compound, symmetry, system, method, remark, result
the product complex of the gas-phase protolysis Zr(N(CH3)2)4 + N2H4 → Zr(N(CH3)2)3(NH2NH) + HN(CH3)2, -, singlet, r2SCAN-D4//ωB97X-D3(BJ), not checked against measurements, "H_rel (298 K, separated reactants as zero) -81.3 kJ mol⁻¹"
OsAl, Pm-3m, "Ti migration by the vacancy mechanism, on Al's site, paired with a vacancy of Al", optB86b-vdW on r2SCAN geometries, not checked against measurements; in the lowest pair an atom of Os has filled the Al vacancy and left its own site empty, solute–vacancy binding energy (positive = attractive) -0.02 eV
"AlH(CH₃)₂ adsorbed on (111)-oriented, Al/Sc-terminated Al₃Sc after prior adsorption of 8.6 Br atoms per nm²", -, supercell area of 1.16 nm², r2SCAN+rVV10//rev-vdW-DF2, the same calculation in rev-vdW-DF2 missed its lab check on clean surfaces, adsorption energy E_ads (negative = bound) -0.93 eV
BAs (F-43m) with Mg on 3.12% of the B sites (1.1×10²¹ cm⁻³), -, "periodic array of neutral dopants, at the undoped r2SCAN lattice, no spin-orbit coupling", HSE06 on r2SCAN geometries, not checked against measurements, "retained spectral weight (unfolded band, Fermi surface) 64 %; projection of the band onto Mg atoms at the Fermi surface 2.8 %; contribution of the replaced host atom to the band at the Fermi surface before doping 1.4 %"
hafnon (HfSiO₄), -, "Ni-on-Hf substitution, charge -1, spin 3/2, about Cs symmetry, nucleus: Hf with 8 O at 2.10 to 2.29 Å, 3.5 Å from the atom with the most spin, mean of 2 alike", HSE06 hybrid DFT, hardly checked against measurements for such a metal; the isotropic part lacks core polarization, ¹⁷⁷Hf Fermi contact hyperfine interaction -2.60 MHz; axial part (A∥ − A_iso)/2 of the ¹⁷⁷Hf hyperfine tensor 0.15 MHz
hydrogen-terminated silicon (110) with one hydrogen atom on each outermost silicon atom, -, "surface Si atom (bonded to 2 Si, and to 2 O of the adsorbate; 0.9 Å above the adsorbate-free surface's top heavy atom) beside intact adsorbed RuO4, θ = 0.80 nm⁻²", r2SCAN ΔSCF on r2SCAN+rVV10 geometries, "its lab check passed, but had no case like this; at best metastable, as a reacted form is lower; a bond of the surface opens", "Si 2p3/2 BE (vs. E_vac of the adsorbate-free surface, one-point calibration to experiment) 105.50 eV; Si 2p3/2 core-level shift with respect to the substrate line 1.61 eV; Si 2p3/2 initial-state shift vs. the substrate line 0.90 eV; final-state contribution to the Si 2p3/2 core-level shift relative to the substrate peak 0.71 eV"
one carbon atom introduced into the amorphous Mo₂C structure, -, "single cell, transition state limiting the easiest percolating path, nearest neighbors C 1.41 Å and Mo 2.02, 2.11, 2.22, 2.32, 2.46 Å, ZPE not included", r2SCAN meta-GGA, "not checked against measurements; a most stable site has a host atom moved to another place, and a lower one may have been missed; exchange with the host's own atoms wasn't searched, and may be easier; for H in metallic glasses such barriers are mostly above the measured ones; a learned potential made the glass", diffusion activation energy 2.69 eV
clean Ir(111) surface, -, "Hf atom (bonded to 4 N, and to 2 Ir of the surface) of intact adsorbed Hf(NEtMe)4, θ = 0.63 nm⁻²", PBEsol ΔSCF on r2SCAN+rVV10 geometries, "its lab check passed, but had no case like this; its calibration, in a metal, may not carry over; less sure for a transition metal in a compound", "Hf 4f7/2 binding energy (referenced to the Fermi level, calibrated to one measured line) 14.97 eV"
SiC, F-43m, "in shear on (110) along [001], other stresses relaxed", r2SCAN meta-GGA, -, shear stress (true) at 1.4% applied shear strain 3.69 GPa; shear stress (true) at 3.5% applied shear strain 9.19 GPa; shear stress (true) at 7% applied shear strain 18.3 GPa; shear stress (true) at 10.5% applied shear strain 27.1 GPa; shear stress (true) at 14% applied shear strain 35.7 GPa; shear stress (true) at 17.5% applied shear strain 43.6 GPa
a-InZnO (In:Zn = 1:5), -, "O atom (bonded to 4 Zn; 2.91 Å from the defect) at an O vacancy holding two H (charge +2; as one H on metal and a hydroxyl; the missing O was bonded to 2 In and 2 Zn; nearest metals Zn at 1.8 Å, In at 2.4 Å, In at 2.4 Å, Zn at 2.8 Å and Zn at 3.6 Å)", LAK on r2SCAN geometries, such values missed their lab check; a learned potential made the glass, nuclear quadrupole coupling constant C_Q of ¹⁷O -1.74 MHz
Si₀.₅Ge₀.₅(100)(2×1) with two H per dimer (one on each atom), -, "etch step (*Ge)(*Si)(*SiH)GeH + H2O2(g) → (*Ge)(*SiH)GeH(OH) + *Si(OH) (H2O2 breaking the Ge-Si back bond), at the Ge initially bonded to H (1.54 Å), Si (2.40 Å), Si (2.46 Å) and Ge (2.44 Å), breaking its 2.40 Å bond, 1.22 nm² cell", r2SCAN+rVV10, one random arrangement of the alloy, newly formed Ge–O bond distance in the product state 1.84 Å; newly formed Si–O bond distance in the product state 1.65 Å
NH₂/NH-terminated amorphous Si₃N₄ after structural rearrangement, -, "one impact of a neutral 5 eV H atom, along the surface normal, aiming point 0.1 Å from the uppermost Si atom, trajectory missing H 0.7 Å above the top by 0.60 Å and N at the top by 0.66 Å, 0 K slab, depth d > 0 below the host's highest atom, d < 0 above it", r2SCAN molecular dynamics, "one trajectory, not a mean; a learned potential made the glass", substrate kinetic energy E_k at 12 fs 1.09 eV; substrate kinetic energy E_k at 15.6 fs 1.76 eV; substrate kinetic energy E_k at 67.9 fs 0.65 eV; substrate kinetic energy E_k at 123.2 fs 1.79 eV; substrate kinetic energy E_k at 165.7 fs 0.92 eV; substrate kinetic energy E_k at 230 fs 1.16 eV
"(0001)-oriented wurtzite-phase ZnO, surface-hydroxylated to 5.6 bridging OH groups/nm²", -, "surface Zn atom (bonded to 3 O, and to O of the adsorbate; 1.3 Å below the adsorbate-free surface's top heavy atom) beside adsorbed atomic O, θ = 0.92 nm⁻²", r2SCAN+rVV10, the slab has an unscreened polarization field; a bond of the surface opens, minimum bond distance r_min(Zn–O) 1.96 Å; longest Zn–O bond length 2.03 Å; Zn–O bond length to the adsorbate 2.04 Å
"amorphous mixed oxide of indium, gallium and zinc in the atomic proportions 1:2:1", -, "Ga atom (bonded to 5 O; to 4 O without the defect; 3.24 Å from the defect) at interstitial H (charge -1; as H on metal; nearest metals Ga at 1.6 Å, Ga at 1.8 Å, Ga at 2.8 Å, In at 3.0 Å and Ga at 3.2 Å)", HSE06 on r2SCAN geometries, "such values missed their lab check; a learned potential made the glass; usually not the lowest form at this charge; the sign means little, as η is near 1", ⁷¹Ga quadrupole coupling constant (C_Q) 20.8 MHz
near-interfacial nitrogen vacancy in the Al₂SiO₅/GaN(0001) system, -, "in GaN, 1.5 Å from interface 1 (GaN (0001), Ga face, against Al₂SiO₅), 4 Ga neighbours", r2SCAN meta-GGA, one site in one model; the defect moves or rebonds away from this site; includes a wider rearrangement of the stack; not converged with the cell's size; the same calculation in HSE06 missed its lab check, "effective electron correlation energy, U_eff, of the defect in charge state +2 -0.51 eV; effective electron correlation energy, U_eff, of the defect in charge state +1 1.20 eV"
bare MgO (100) substrate, -, "F atom (bonded to C; F-C 1.37 Å; one of 3 alike) of intact adsorbed hexafluoroacetylacetone (enol), θ = 0.71 nm⁻²", PBEsol ΔSCF on r2SCAN+rVV10 geometries, "not checked against measurements; at best metastable, as a reacted form is lower; a bond of the surface opens", "F 1s chemical shift relative to F bonded to C in gas-phase Hhfac, mean over 3 alike atoms -2.36 eV"